Within GGA-PBEsol, PtAl2 (#139) is found to have a bulk modulus of 158 GPa.